Calculated properties

formula  system  method  remark  principal value of A(⁶⁹Ga) closest to zero [MHz]  gallium-69 hyperfine parameter along the principal axis of second-strongest coupling [MHz]  gallium-69 hyperfine parameter along the principal axis of strongest coupling [MHz]
α-gallium(III) nitride  N on the Ga site, charge -2, spin 1, about C1 symmetry, nucleus: Ga with 4 N at 1.91 to 1.93 Å, 1.91 Å from the atom with the most spin  HSE06  the state is in doubt; the ground state is unsure; the isotropic part lacks core polarization  161  163  210
monoclinic gallium(III) oxide  native O interstitial adjacent to substitutional Sn on the Ga site, charge 0, spin 1/2, on the Ga site with 6 O at a mean 2.00 Å, about C1 symmetry, nucleus: Ga with 6 O at 1.86 to 2.20 Å, 3.37 Å from the atom with the most spin  HSE06  this charge is never the stable one; the isotropic part lacks core polarization  -26.2  -28.0  -28.3